DFT results

With r²SCAN, we obtain for IrCoGeSi (No. 4) (-2% uniaxial strain along [001]) an E_strained − E_unstrained of 1.232 meV atom⁻¹ and a uniaxial stress (tension positive) of -1.560 GPa. With PET-OMAD-S (machine-learned potential), we obtain for chromium monosilicide (No. 198) (+1% biaxial strain in the (001) plane) an E_strained − E_unstrained of 2.484 meV atom⁻¹ and an avg. in-plane stress (+ = tension) of 3.321 GPa. Calculations on rocksalt lithium bromide (No. 225) (+3.6% shear strain between [001] and [110]) with GGA-PBE yield an E_strained − E_unstrained of 1.627 meV atom⁻¹ and a shear stress of 0.693 GPa. Calculations on ScCu2InO4 (No. 10) (-0.5% biaxial strain in the (001) plane) with SevenNet-0 (machine-learned potential) yield an E_strained − E_unstrained of 0.420 meV atom⁻¹ and an avg. in-plane stress (+ = tension) of -0.983 GPa. With PET-OMAD-S (machine-learned potential), we obtain for Ge2SiN4 (No. 160) (+3% biaxial strain in the (11-20) plane) an E_strained − E_unstrained of 30.11 meV atom⁻¹ and an avg. in-plane stress (+ = tension) of 16.41 GPa. Calculations on wurtzite InN (P63mc) (+3% biaxial strain in the (0001) plane) with LDA (remark: doubtful: it includes the strain energy of another functional's geometry) yield an E_strained − E_unstrained of 25.42 meV atom⁻¹. Calculations on Si7C3Ge4 (No. 160) (-3% biaxial strain in the (0001) plane) with GGA-PBE (remark: doubtful) yield an E_strained − E_unstrained of 13.81 meV atom⁻¹. With LDA, we obtain for Si5Ge2Sn3 (No. 8) (+3% biaxial strain in the (001) plane) an E_strained − E_unstrained of 16.66 meV atom⁻¹ and an avg. in-plane stress (+ = tension) of 3.666 GPa. With rigid-ion Morse (force field), we obtain for manganese chromite (No. 109) (+1.5% biaxial strain in the (100) plane) (remark: doubtful) an E_strained − E_unstrained of 4.206 meV atom⁻¹ and an avg. in-plane stress (+ = tension) of 4.100 GPa. Calculations on PtCu6 (No. 166) (-3% biaxial strain in the (0001) plane) with GGA-PBEsol (remark: doubtful: two programs disagree under PBEsol) yield an E_strained − E_unstrained of 27.45 meV atom⁻¹. With MACE-MPA-0 (machine-learned potential), we obtain for NaBa3BiO6 (No. 167) (+1% uniaxial strain along [1-100]) an E_strained − E_unstrained of 0.482 meV atom⁻¹ and a uniaxial stress (tension positive) of 0.861 GPa. With GGA-PBEsol, we obtain for Mg2LaTaO6 (No. 148) (+2% biaxial strain in the (0001) plane) an E_strained − E_unstrained of 9.615 meV atom⁻¹ and an avg. in-plane stress (+ = tension) of 6.142 GPa. With PBE+D3(BJ), we obtain for TiSnS3Se (No. 156) (-4.5% biaxial strain in the (0001) plane, other dimensions held) an E_strained − E_unstrained of 51.69 meV atom⁻¹ and an avg. in-plane stress (+ = tension) of -9.239 GPa. Calculations on WMoS2Se2 (No. 164) (-0.5% uniaxial strain along [1-100]) with PET-MAD-S 1.6+D3(BJ) (machine-learned potential) yield an E_strained − E_unstrained of 0.256 meV atom⁻¹ and a uniaxial stress (tension positive) of -0.927 GPa. With GGA-PBEsol, we obtain for Sn2CSi5 (Cmm2) (-3% uniaxial strain along [100]) (remark: doubtful) an E_strained − E_unstrained of 4.695 meV atom⁻¹. With GGA-PBEsol, we obtain for Fe2GeS2Se (No. 7) (-2.4% uniaxial strain along [001], other dimensions held) an E_strained − E_unstrained of 8.530 meV atom⁻¹ and a uniaxial stress (tension positive) of -8.170 GPa. Calculations on Sc3GaN4 (No. 166) (+2.25% uniaxial strain along [11-20]) with GGA-PBEsol yield an E_strained − E_unstrained of 5.217 meV atom⁻¹ and a uniaxial stress (tension positive) of 6.902 GPa. With GGA-PBE, we obtain for hexagonal zinc sulphide (+2.4% biaxial strain in the (0001) plane) an E_strained − E_unstrained of 9.441 meV atom⁻¹ and an avg. in-plane stress (+ = tension) of 3.179 GPa. Calculations on zircon-type ZrSiO4 (-3% uniaxial strain along [110]) with GGA-PBE yield an E_strained − E_unstrained of 4.857 meV atom⁻¹ and a uniaxial stress (tension positive) of -4.421 GPa. With PET-OMat-S (machine-learned potential), we obtain for BST50 (No. 225) (+0.75% uniaxial strain along [111]) an E_strained − E_unstrained of 0.623 meV atom⁻¹ and a uniaxial stress (tension positive) of 2.071 GPa. With GFN1-xTB (tight binding), we obtain for Ga3PAs2 (Cm) (+2% uniaxial strain along [010], other dimensions held) an E_strained − E_unstrained of 3.000 meV atom⁻¹ and a uniaxial stress (tension positive) of 2.023 GPa. With GGA-PBE, we obtain for KNbO3 (Pm-3m) (-1.5% biaxial strain in the (110) plane) an E_strained − E_unstrained of 7.341 meV atom⁻¹ and an avg. in-plane stress (+ = tension) of -5.707 GPa. Calculations on ZrBeSi (P63/mmc) (-2% biaxial strain in the (11-20) plane) with LDA (remark: doubtful) yield an E_strained − E_unstrained of 12.65 meV atom⁻¹. Calculations on zirconium titanate (No. 119) (+1% uniaxial strain along [110]) with rigid-ion Morse (force field) yield an E_strained − E_unstrained of 0.773 meV atom⁻¹ and a uniaxial stress (tension positive) of 1.929 GPa.